Calculated properties

compound & symmetry & case & functional & remark & result \\
\hline
HCOOH* dissociation into HCO* and OH* on I-precovered Mo(110) (5.3 I/nm²) & - & periodic surface cell of 1.12 square nanometres & harmonic transition-state theory on r²SCAN+rVV10//rev-vdW-DF2 & the same calculation in rev-vdW-DF2 missed its lab check on clean surfaces' barriers; the layer rearranges into a higher form than its reference, and a lower one may exist; any barrier to entering the layer is left out & log10 of the reactive sticking probability at 300 °C, assuming no blocking by the layer 0.0 \\
gaseous AlCl2(OCH2CF3) & - & name: dichloro(2,2,2-trifluoroethoxo)aluminium & binary-encounter-Bethe (BEB) theory on Hartree-Fock orbitals with an ωB97M-V threshold & this method missed its lab check & maximum total EI cross section 15.2 Å² \\
galena (PbS) & Fm-3m & Ga on Pb's site & r²SCAN+rVV10 with HSE06 band edges & spin-orbit coupling matters here, and is left out; this method missed its lab check & (+/-) transition level above the valence band 0.67 eV; (+/-) transition level below the conduction band 0.14 eV \\
a-InZnO (In:Zn = 1:3) & - & O atom (bonded to 1 In and 3 Zn; 3.54 Å from the defect) at interstitial H (charge +1; as a hydroxyl; nearest metals Zn at 2.3 Å, In at 2.5 Å, In at 2.5 Å, In at 2.7 Å and In at 2.8 Å) & LAK on r²SCAN geometries & such values missed their lab check; a learned potential made the glass & ¹⁷O NMR quadrupolar coupling parameter C_Q -1.97 MHz \\
anatase-type TiO₂ with a clean exposed (101) plane & - & ordered monolayer of the thiol C7H8S (R-SH → RS* + H*, R = benzyl, H* on a surface anion), areal density 2.58 nm⁻², 1-molecule supercell & BEEF-vdW on rev-vdW-DF2 geometries & this kind of calculation missed its lab check; such changes were mostly too negative; protons moved, so the layer isn't quite the equation's product & work function change upon coating (vacuum level shift, no band bending) -1.14 eV \\
low-cristobalite SiO₂(101) carrying 4.9 single silanol (≡Si–OH) sites per nm² & - & etch step (*CH2)SiF3 + HF(g) + NH3(g) → *CH3 + NH3(g) + SiF4(g) (HF breaking the last Si-C back bond, with NH3 as the proton's relay), lateral cell size: 1.63 nm² & HSE06-D3(BJ)//r²SCAN+rVV10 with a CCSD(T) cluster correction & r2SCAN+rVV10 missed its lab check on barriers; a barrierless path may exist; a higher saddle may lie on the way; a proton is already shared or passed in the adsorbed state; the saddle covers only a later part of the step & forward barrier from the adsorbed state 1.60 eV \\
dititanium nitride & P4₂/mnm & V_N–S complex, S uptake from H₂S with H₂ evolution, at a site bordered by 6 Ti, counting the cost of creating the vacancy by moving one N to its elemental phase & r²SCAN+rVV10 on rescaled r²SCAN geometries & not checked against measurements & heat of solution without zero-point correction 2.62 eV; solution energy including r2SCAN zero-point energy 2.57 eV \\
clean Ir(111) surface & - & C atom (in CH3; bonded to 3 H, and to 2 Ir of the surface; one of 2 alike) of reacted SiMe3(NHSiMe3) (split into C4H13NSi2 (on Ir) and 2 × CH3 (on Ir)), adsorbate coverage of 0.98 per nm² & PBEsol ΔSCF on r²SCAN+rVV10 geometries & not checked against measurements; other products may be lower & core-level C 1s binding-energy shift (relative to C bonded to 3 H and Si in gaseous SiMe3(NHSiMe3), after adding the adsorbate-free surface's work function) 0.56 eV \\
monoclinic hafnium oxide & - & La-on-Hf substitution next to an interstitial Cu atom, spin magnetic moments of 0 and 1 μB in charge states 0 and -1, respectively, metastable in charge state 0 & r2SCAN & one charge is never the lowest (negative U); the host also self-traps holes; such energies were too low in their lab check & vertical emission energy for recombination of a valence band hole with the defect in charge state -1 3.12 eV \\
4H-silicon carbide & - & P-on-C substitution next to a vanadium-on-Si substitution, charge-state-specific ground-state geometry & r2SCAN & not checked against measurements & lowest principal elastic dipole moment at charge +1 and E_F = E_v (positive sign: defect expands the lattice) 6.1 eV; elastic dipole tensor, middle principal component, q = +1, E_F at VBM, positive if the defect expands the lattice 25.6 eV; most positive principal value of the elastic dipole tensor for charge state +1, Fermi level pinned at the VBM (positive for an expansive defect) 25.9 eV \\
the aqueous cleavage of the Si-H bond of SiH(SiH3)F-H (a cluster model of silicon) by F⁻ & - & 3 further explicit waters, etchant at 1 mol/L, associative path & PBE0-D3(BJ)/SMD//B3LYP-D4 & this method missed its lab check; no saddle was found, so a constrained structure stands in for it & G_rel of the 1st TS (forming Si–F bond, 25 °C, zero at separated reactants) 31.9 kJ mol⁻¹ \\
V2AlC & P63/mmc & Zn migration by the vacancy mechanism, on Al's site, paired with a vacancy of Al & RPBE on r²SCAN geometries & not checked against measurements; activation energies built on it missed their lab check & migration energy in the (001) plane 0.73 eV; highest transition-state energy among the impurity hops, referenced to the ground-state impurity–vacancy complex 0.63 eV \\
a-InZnO (In:Zn = 1:5) & - & O atom (bonded to 1 In and 4 Zn; 2.50 Å from the defect) at an O vacancy holding one H (charge -1; as H on metal; the missing O was bonded to 4 Zn; nearest metals Zn at 1.7 Å, Zn at 1.8 Å, Zn at 1.9 Å, Zn at 2.1 Å and Zn at 3.2 Å) & r2SCAN & such values missed their lab check; a learned potential made the glass; it may ionize in a larger cell; metals trap two of the electrons, and in HSE06 such forms are almost never as stable as charge +1 & ¹⁷O NMR quadrupolar coupling parameter C_Q -1.85 MHz; asymmetry parameter of the nuclear quadrupole interaction 0.64 \\
gas-phase protolysis Nb((CH3)3CN)(N(CH3)2)3 + N2H4 → Nb((CH3)3CN)(N(CH3)2)2(NH2NH) + HN(CH3)2 & - & - & ωB97X-D3(BJ) & - & reaction entropy ΔS_r (298 K, 1 bar) 9.9 J/(mol K); ΔZPVE from reactants to products 1.1 kJ mol⁻¹ \\
homogeneous gas reaction in which PtH₂F₄ and BH₃ swap ligands to yield PtH₃F₃ and BH₂F & - & - & CCSD(T)//ωB97X-D3(BJ) & not checked against measurements; a species has a lower, rearranged form; strong spin-orbit coupling is left out & ΔH of reaction at 298 K 106.8 kJ mol⁻¹ \\
monoclinic ZrO2 & P21/c & Fe on Zr's site, net spin 5 μB at charge -1 and 4 μB at charge -2 & DD-r²SCAN & - & (-/2-) double acceptor level above the valence band 3.96 eV; (-/2-) double acceptor level below the conduction band 2.05 eV \\
Ga dangling bond with three N back-bonds and added OH near the SiO₂ interface on the polar faces of Al₀.₂₅Ga₀.₇₅N & - & 0.6 Å into Al₀.₂₅Ga₀.₇₅N from its metal-face (0001) plane, which forms interface 1 with SiO₂ & HSE06 & one site in one model; the passivant also bonds to other atoms & net magnetic moment (spin only) in charge state +2 0.00 μ_B \\
S-substituted ZnO (P63mc, O-site dopant fraction 1.39%, dopant density 5.9×10²⁰ cm⁻³) & - & host at its undoped r2SCAN lattice constants, with an ordered array of neutral impurities & r2SCAN & not checked against measurements & mean Δa/a_0 (free cell) 0.228 %; lattice strain Δc/c₀ at zero stress 0.269 %; relative linear expansion perpendicular to c expected on cell optimization 0.207 %; linear lattice strain per unit dopant concentration 3.87 Å^3; calculated bandgap variation arising from impurity-induced lattice strain alone -0.011 eV \\
bare Pd(111) surface & - & ordered monolayer of the carboxylic acid C7H6O2 (R-COOH → RCOO* + ½ H2, R = phenyl), areal density 3.81 nm⁻², 2-molecule supercell & rev-vdW-DF2 & this kind of calculation missed its lab check; r2SCAN+rVV10's magnetism here may be an artefact; such changes were mostly too negative & work function change upon coating -1.43 eV \\
O_i point defect near the interface of a-HfO₂ on a-InGaZn₄O₇ & - & 0.5 Å into the amorphous InGaZn4O7 from interface 1, bonded to 1 Ga + 1 In + 2 Zn at charge 0, bonded to 1 Ga + 1 In + 2 Zn at charge -2 & HSE06 & one site in one model; the defect moves or rebonds away from this site; this method missed its lab check & isotropic O-17 hyperfine coupling constant of the atom with the largest spin density, charge state -1 -65.7 MHz \\
clean Rh(111) surface & - & band of the rock of CH3 bonded to C (mixed with the twist of CH2 bonded to C and two Rh; scissor of CH2 bonded to C and two Rh; the highest in wavenumber of 3 such; one mode per cell) at the reacting site before the step Et* + H* → C2H6 (earlier: C2H6 dissociates at a bond to H), slab model with a cell area of 1.0 nm² & PBEsol & not checked against measurements & absolute IR intensity A per cell (E-field perpendicular to the surface) 1.8 km/mol \\
gas-phase formation of WOCl₂I₂ and HCl from WOCl₃I and HI by protonolysis & - & - & transition-state theory with Eckart tunneling on ωB97M-V//ωB97X-D3(BJ) & this method missed its lab check on rates & high-pressure-limit log₁₀(reaction efficiency per collision) at 100 °C -12.5; high-pressure-limit log₁₀(reaction efficiency per collision) at 200 °C -10.8; high-pressure-limit log₁₀(reaction efficiency per collision) at 300 °C -9.7; high-pressure-limit log₁₀(reaction efficiency per collision) at 400 °C -8.9 \\
amorphous oxide with a metal composition of In:Ga:Zn = 2:1:3 & - & In atom (bonded to 6 O at 2.11 to 2.53 Å), defect-free quenched configuration #6 & r2SCAN & such values missed their lab check, which had only other elements; a learned potential made the glass & ¹¹⁵In nuclear quadrupole coupling constant (C_Q) 145 MHz; asymmetry parameter of the nuclear quadrupole interaction 0.74 \\
beta-gallium oxide & C2/m & N-on-O substitution next to a S-on-O substitution, charge -1, on the O site with 4 Ga at 1.87 to 2.07 Å and the O site with 3 Ga at 1.84 to 1.94 Å, atom: Ga with 4 O at 1.96 to 2.08 Å, 1 N at 1.99 Å and 1 S at 2.31 Å, 2.0 Å from the defect & PBEsol ΔSCF on r²SCAN geometries & such values missed their lab check, which had only other elements & Ga 2p core-level shift relative to the same site in the perfect crystal -0.78 eV; Ga 2p XPS chemical shift vs. the mean of all gallium sites in the defect-free crystal -0.84 eV \\